| crystal | system | method | remark | P–O bond length of the newly formed bond in the product [angstrom] |
|---|---|---|---|---|
| amorphous HfO2 with 6.7 OH per nm² | reaction O-H* + PH2(tBu) → O-PH(tBu)* + H2 (PH2(tBu) = (tert-butyl)phosphine), 1.19 nm² cell | r2SCAN+rVV10 | one patch of a glass that a learned potential made; other bonds change too | 1.55 |
| amorphous Si2N2O with 1.7 NH2, 3.4 OH and 3.4 NH per nm² | reaction O-H* + PCl3 → O-PCl2* + HCl, 1.18 nm² cell | r2SCAN+rVV10 | its edge-sharing tetrahedra may be unusually reactive; one patch of a glass that a learned potential made; the slab has a lower form | 1.58 |
| methylated amorphous SiO2 (a model of SiOCH), with 2.8 Si-CH3 and 1.4 OH per nm² | reaction O-H* + PCl3 → O-PCl2* + HCl, 1.45 nm² cell | r2SCAN+rVV10 | one patch of a glass that a learned potential made; the slab may have a lower form | 1.61 |